Computed values

| crystal | space group | case | theory | remark | result |
|---|---|---|---|---|---|
| oxygen vacancy in amorphous In–Ga–Zn–O (In:Ga:Zn = 1:3:6) | - | EF at CBM, ½O2 as reference state, 154-atom structure no. 1 | DFT (r2SCAN) | a learned potential made the glass; not checked against measurements | lowest defect formation energy over all sites, charge state +2 2.62 eV; lowest defect formation energy over all sites, charge state 0 2.76 eV |
| diamond cubic silicon | - | substitutional rhenium atom (Re_Si), minimum-energy configuration at every charge state | hybrid DFT (HSE06) | - | principal value of the isotropic elastic dipole tensor, P, for q = -1 and EF = E_VBM (positive = expansive) 0.4 eV |
| Mo(OH)(ads) → MoO(ads) + H(ads) on tetragonal MoSi2(110) (Mo/Si termination) | - | - | rev-vdW-DF2 | this method missed its lab check | Ea from the adsorbed reactant 1.17 eV |
| the reaction CH3C(CH)N* → CH3C(C)N* + H* on Mo(321) | - | - | harmonic transition-state theory on optB88-vdW//rev-vdW-DF2 | the same calculation in rev-vdW-DF2 missed its lab check on barriers | log10 of the forward rate constant in s⁻¹ at 200 °C 4.7; log10 of the forward rate constant in s⁻¹ at 300 °C 6.2; log10 of the forward rate constant in s⁻¹ at 400 °C 7.2; log10 of the reverse rate constant in s⁻¹ at 300 °C, per site at unit coverages 3.5 |
| gas-phase dissociative ionization e⁻ + Fe(CO)3(CNMe) → Fe(CO)2(CNMe)⁺ + CO + 2 e⁻ | - | CNMe: methyl isocyanide | ωB97M-V//ωB97X-D3(BJ) | not checked against measurements; far from the other functionals; a ground state's spin is unsure | Eth (thermochemical, 0 K) 7.01 eV |
| isolated neutral N–W diatomic system | - | lowest-energy electronic state found | scalar-relativistic r²SCAN | - | HOMO eigenvalue at an interatomic distance of 1.1 Å -4.43 eV; HOMO eigenvalue at an interatomic distance of 1.2 Å -4.44 eV; HOMO eigenvalue at an interatomic distance of 1.3 Å -4.56 eV; HOMO eigenvalue at an interatomic distance of 1.4 Å -4.73 eV; HOMO eigenvalue at an interatomic distance of 1.5 Å -4.93 eV |
| amorphous In-Ga oxide (In:Ga = 3:1) | - | Ga atom (bonded to 4 O; 3.07 Å from the defect) at interstitial H (charge -1; as H on metal; nearest metals Ga at 1.5 Å, Ga at 3.0 Å, In at 3.0 Å, Ga at 3.1 Å and Ga at 3.2 Å) | DFT (r2SCAN) | not checked against measurements; a learned potential made the glass; usually not the lowest form at this charge; without the cell's charged background, about 0.2 eV higher per unit of positive charge; with the core hole its sign may differ | initial-state ΔBE(Ga 1s) vs. the Ga mean in the defect-free film 0.24 eV; initial-state ΔBE(Ga 1s) vs. the same atom without the defect 0.10 eV |
| reaction of RhH(CO)4 with HI to form RhI(CO)4 and H2 in the gas phase | - | - | transition-state theory with Eckart tunneling on r²SCAN-D4//ωB97X-D3(BJ) | the same calculation in ωB97M-V missed its lab check on rates | log10 k at 100 °C (high-pressure limit, k in cm³ molecule⁻¹ s⁻¹) -27.1; log10 k at 200 °C (high-pressure limit, k in cm³ molecule⁻¹ s⁻¹) -24.0; log10 k at 300 °C (high-pressure limit, k in cm³ molecule⁻¹ s⁻¹) -22.0; log10 k at 400 °C (high-pressure limit, k in cm³ molecule⁻¹ s⁻¹) -20.6 |
| Ru(0001), with a quarter layer of O in hcp hollows (2×2) | - | surface Ru atom (bonded to O and 9 Ru, and to Cl of the adsorbate; 1.1 Å below the adsorbate-free surface's top heavy atom; one of 2 alike) beside reacted MoO2Cl2 (split into ClMoO2 (on O and Ru) and Cl (on Ru)), coverage 0.99 per nm² | r²SCAN on r²SCAN+rVV10 geometries | other products may be lower | ground-state QTAIM charge of Ru 0.34 e; Bader atomic charge q(Ru) in the core-hole final state, hole charge counted 0.01 e |
| amorphous indium gallium zinc oxide with an atomic ratio of In:Ga:Zn = 2:3:1 | - | In atom (bonded to 6 O; 2.73 Å from the defect) at interstitial H (charge +1; as a hydroxyl; nearest metals Ga at 2.4 Å, Ga at 2.7 Å, In at 2.7 Å, Zn at 2.8 Å and Ga at 2.9 Å) | DFT (r2SCAN) | not checked against measurements; a learned potential made the glass; without the cell's charged background, about 0.2 eV higher per unit of positive charge; with the core hole its sign may differ | initial-state ΔBE(In 1s) vs. the In mean in the defect-free film 0.29 eV; initial-state ΔBE(In 1s) vs. the same atom without the defect 0.25 eV |
| GaAs | F-43m | ordered alloy with Al on 1 of 4 Ga sites, neutral Ga3AlAs4 cell of symmetry P-43m, in shear on (111) along [11-2], other stresses relaxed | DFT (r2SCAN) | - | separation of the gallium–arsenic neighbours most extended by the load when sheared to 17.5% strain 2.486 Å; separation of the gallium–arsenic neighbours most extended by the load when sheared to 21% strain 2.497 Å; separation of the gallium–arsenic neighbours most extended by the load when sheared to 24.5% strain 2.508 Å; separation of the gallium–arsenic neighbours most extended by the load when sheared to 28% strain 2.519 Å; separation of the gallium–arsenic neighbours most extended by the load when sheared to 31.5% strain 2.531 Å; separation of the gallium–arsenic neighbours most extended by the load when sheared to 35% strain 2.541 Å |
| α-cristobalite SiO2(101) with 4.9 single silanols per nm² | - | O atom (in a molecule with no bond to the surface; bonded to H and C; accepting 2 H bonds from O, donating an H bond to O) of intact adsorbed iPrOH, coverage 0.61 per nm² | r²SCAN ΔSCF on r²SCAN+rVV10 geometries | its lab check passed, but had no case like this | O 1s XPS binding energy referred to the vacuum level of the surface before adsorption and calibrated to a single measured peak 538.63 eV; O 1s CLS relative to the substrate component 0.65 eV; initial-state contribution to the substrate-referenced oxygen 1s binding-energy shift 0.52 eV; screening component of the substrate-referenced oxygen 1s binding-energy shift 0.13 eV |
| amorphous indium gallium zinc oxide with an atomic ratio of In:Ga:Zn = 3:1:2 | - | In atom (neighbours O at 2.02, 2.04, 2.05 and 2.08 Å; nearest metal Zn at 3.01 Å; 3.99 Å from the defect) at an O vacancy (charge +1; the missing O was bonded to 1 In, 2 Ga and 1 Zn; nearest metals In at 1.8 Å, Ga at 2.1 Å, Zn at 2.1 Å, Ga at 2.2 Å and In at 3.8 Å) | LAK on r²SCAN geometries | not checked against measurements; a learned potential made the glass; it may ionize in a larger cell; the isotropic part lacks core polarization; this form is never the stable one in HSE06 | a_iso(¹¹⁵In) 82.0 MHz; ¹¹⁵In A-tensor principal value (smallest by absolute value) 80.0 MHz; second-strongest principal hyperfine coupling to the indium-115 nucleus 80.0 MHz; principal hyperfine parameter Aii of ¹¹⁵In (largest in magnitude) 85.0 MHz |
| reaction SiBr3* → SiBr2* + Br* on Si-terminated ZrSi2(021) (axes c < a < b) | - | - | harmonic transition-state theory on RPBE//rev-vdW-DF2 | no saddle was found on the path | log10 of the forward rate constant in s⁻¹ at 200 °C 9.4; log10 of the forward rate constant in s⁻¹ at 300 °C 10.1; log10 of the forward rate constant in s⁻¹ at 400 °C 10.7; log10 of the reverse rate constant in s⁻¹ at 300 °C, per site at unit coverages 3.1 |
| gaseous SiF3(StBu) | - | name: (tert-butanethiolato)trifluorosilane | binary-encounter-Bethe (BEB) theory on Hartree-Fock orbitals with an ωB97M-V threshold | not checked against measurements | total electron impact ionisation cross-section at 10 eV 0.0288 Å²; total electron impact ionisation cross-section at 12 eV 0.372 Å²; total electron impact ionisation cross-section at 15 eV 1.42 Å²; total electron impact ionisation cross-section at 20 eV 4.49 Å²; total electron impact ionisation cross-section at 30 eV 10.3 Å²; total electron impact ionisation cross-section at 50 eV 15.8 Å² |
| reaction NbH3(Cp)* → NbH3* + (Cp)* on Si-terminated NbSi2(10-12) | - | - | RPBE//rev-vdW-DF2 | this method puts whole depositions too far uphill; the surface itself rearranges | ΔE of reaction with adsorbates at infinite separation 1.72 eV |
| gaseous TiCl3(NH3) | - | name: amminetrichlorotitanium | ωB97X-D3(BJ) | - | length of the shortest bond between central Ti and ligand Cl 2.225 Å; maximum centre-to-ligand Ti–Cl distance 2.241 Å; distance between the titanium and nitrogen atoms 2.164 Å; minimum bond angle θ(Cl–Ti–Cl) 112 degrees; largest Cl–Ti–Cl bond angle 124 degrees; θ_min(Cl–Ti–N) 96 degrees |
| reaction Rh(Me-amd)(CO)2* + H* → Rh(CO)2* + HMe-amd* on Si-terminated MnP-type RhSi(011) (axes b < a < c) | - | HMe-amd: N,N'-dimethylacetamidine, Me-amd: N,N'-dimethylacetamidinate | RPBE//rev-vdW-DF2 | - | transition-state energy relative to the separately adsorbed reactants 0.53 eV |
| amorphous SiO_x network with stoichiometry x = 1.5 (represented by Si44O66) | - | reaction Si-Si + H2O → Si-OH + H-Si of one molecule with one Si-Si bond, 2 typical bonds, averaged | r²SCAN on r²SCAN+rVV10 geometries | the same calculation in r2SCAN+rVV10 missed its lab check on reaction energies; the glass is a bond-switching model; many such bonds gave no path | ΔrE relative to the infinitely separated molecule and glass, negative if exoergic -0.28 eV |
| an O vacancy holding two H in amorphous InGaZnO4 | - | 14 sampled sites that can trap electrons, Fermi level at the conduction band minimum | HSE06 (relaxed in HSE06) | a learned potential made the glass; not checked against measurements | fraction of sites with stable charge state +2 100 % |
| amorphous In-Ga-Zn oxide (In:Ga:Zn = 4:2:3) | - | O atom (bonded to 2 In and 2 Zn; 2.73 Å from the defect) at interstitial H (charge -1; as H on metal; nearest metals Zn at 1.6 Å, In at 1.9 Å, In at 2.4 Å, In at 3.1 Å and In at 3.2 Å) | LAK on r²SCAN geometries | such values missed their lab check; a learned potential made the glass; usually not the lowest form at this charge; includes a lasting rearrangement of the glass | ¹⁷O quadrupole coupling C_Q (eQV_zz/h) 2.78 MHz |
| zinc-blende boron arsenide | - | germanium-on-boron substitution (Ge_B), charge state +1, free-carrier scattering neglected, defect concentration 1 × 10²⁰ cm⁻³ | HSE06 (partly with r²SCAN force constants) + T-matrix and Boltzmann transport | the same calculation in r2SCAN missed its lab check on dopants that give free carriers; from a small supercell, whose images affect the defect strongly | mean phonon-defect scattering rate τ⁻¹ at 1.5 THz from the force-constant perturbation VK alone 0.049 ns⁻¹; mean phonon-defect scattering rate τ⁻¹ at 2 THz from the force-constant perturbation VK alone 0.17 ns⁻¹; mean phonon-defect scattering rate τ⁻¹ at 3 THz from the force-constant perturbation VK alone 1.3 ns⁻¹; mean phonon-defect scattering rate τ⁻¹ at 4 THz from the force-constant perturbation VK alone 14 ns⁻¹; mean phonon-defect scattering rate τ⁻¹ at 6 THz from the force-constant perturbation VK alone 42 ns⁻¹; mean phonon-defect scattering rate τ⁻¹ at 8 THz from the force-constant perturbation VK alone 14 ns⁻¹ |
| amorphous InGaO_x (In/Ga = 1/1) | - | O atom (bonded to 1 In and 2 Ga at 1.83 to 2.27 Å), defect-free, melt-quenched sample 2 | r²SCAN with semicore states | such values missed their lab check; a learned potential made the glass | ¹⁷O quadrupole coupling C_Q (eQV_zz/h) 4.19 MHz |
| gas-phase reaction RuCl3 → RuCl2 + Cl | - | - | a collision-limit estimate on ωB97M-V//PBE0-D3(BJ) | not checked against measurements; spin-orbit coupling is treated only roughly | upper-limit estimate of log10(k∞ / s⁻¹) at T = 200 °C -10.0; upper-limit estimate of log10(k∞ / s⁻¹) at T = 300 °C -5.6; upper-limit estimate of log10(k∞ / s⁻¹) at T = 400 °C -2.5 |
| gas-phase reaction SiH3(NHiPr) → SiH4 + HN=CMe2 | - | - | CCSD(T)//PBE0-D3(BJ) | not checked against measurements | one-step activation enthalpy at 298 K 308.6 kJ/mol |
| polar o-phase (Pca21) Hf0.25Zr0.75O2 containing uncompensated O vacancies at a site concentration of 3.12% | - | stress-free, one Zr24Hf8O62 SQS, homogeneous ferroelectric reversal, oxygen shifting across the cation planes via the Pbcm phase | DFT (r2SCAN) | the same calculation in r2SCAN+rVV10 missed its lab check; real films switch at far lower fields | intrinsic coercive field from the maximum slope of the switching path, forward 14.5 MV/cm; intrinsic coercive field from max. dE/dP along the path, backward switching 14.3 MV/cm |
| amorphous Ga-Zn oxide (Ga:Zn = 5:1) | - | O atom (bonded to 3 Ga at 1.84 to 1.89 Å), defect-free, quenched sample 2 | LAK on r²SCAN geometries | such values missed their lab check; a learned potential made the glass | ¹⁷O quadrupole coupling C_Q (eQV_zz/h) 6.01 MHz |
| amorphous indium gallium zinc oxide with an atomic ratio of In:Ga:Zn = 1:3:2 | - | Zn atom (bonded to 4 O at 1.87 to 2.03 Å), defect-free, melt-quenched sample 5 | LAK on r²SCAN geometries | such values missed their lab check; a learned potential made the glass | nuclear quadrupole coupling constant C_Q of ⁶⁷Zn -16.6 MHz |
| second intermediate along the pathway by which HCl breaks the Nb–O bond of NbO(OH)2-ONbO(OH)2 (a cluster representing Nb2O5) in water | - | 3 further explicit waters, etchant at 1 mol/L, its parts already together, a path on which the metal first binds the new group; at this point: with the bond whole and a new group other than water on the metal | B3LYP-D4/C-PCM | - | length of the Nb–O bond to the leaving group 2.074 Å; Nb–Cl distance to the incoming group 2.453 Å; new bond–leaving group bond angle 162 degrees |
| Au3Cd | Pm-3m | monocrystalline with (001) top facet, current flow in the plane of that facet and normal to [100], zero surface specularity | r²SCAN + a Boltzmann size-effect model | not checked against measurements; its bulk resistivity comes from a calculation that missed its lab check | film resistivity ρ at t = 5 nm, T = 295 K 13.7 micro-ohm cm; film resistivity ρ at t = 10 nm, T = 295 K 10.2 micro-ohm cm; film resistivity ρ at t = 20 nm, T = 295 K 8.18 micro-ohm cm |
| fcc Cu(111)/bcc W(110)/fcc Cu(111) trilayer with a spacer 7 atomic planes thick | - | bottom/middle/top, surface cell ratio 9:7:9, ε_max = 1.7%, in-plane rotation of close-packed rows between adjacent crystals 7° (lower interface), 7° (upper interface), twin-related leads | DFT-PBEsol | the same calculation in r2SCAN missed its lab check; an idealized interface | adhesion energy of the W/upper Cu interface 4.05 J m-2 |
| [Ru(C5H7O2)(H2O)4]²⁺(aq) | - | octahedral, doublet, ligand bound by 2 carbonyl O; ligand, in any protonation state: acetylacetonate | B3LYP-D4/C-PCM with no outer waters | - | r(O–H) for the most positive H 0.974 Å; zero-point vibrational energy (ZPVE) 565.1 kJ/mol; CN of Ru 6 |